DFT results

Compound	Case	Method	Remark	Result
SiH2CH3* → SiHCH3* + H* step on the Si-terminated RhSi(011) slab (MnP prototype, axes b < a < c)	-	r²SCAN+rVV10//rev-vdW-DF2	the same calculation in rev-vdW-DF2 missed its lab check	activation barrier from the adsorbed reactant 0.17 eV
a free-standing (101) film of 12 cation layers cut from polar orthorhombic (Pca21) Hf0.5Zr0.5O2	polar axis c, Hf and Zr in alternate planes, 1×2 cell, with 1 × (O²⁻ added on the positive face and O²⁻ taken off on the negative face) per 74 Å² cell	r²SCAN+rVV10	not checked against measurements	mean cation Bader charge in cation layer 7 (counted from the polarization's positive face) 2.67 e; mean cation Bader charge in cation layer 8 (counted from the polarization's positive face) 2.67 e; mean cation Bader charge in cation layer 9 (counted from the polarization's positive face) 2.67 e; mean cation Bader charge in cation layer 10 (counted from the polarization's positive face) 2.67 e; mean cation Bader charge in cation layer 11 (counted from the polarization's positive face) 2.66 e; mean cation Bader charge in cation layer 12 (counted from the polarization's positive face) 2.59 e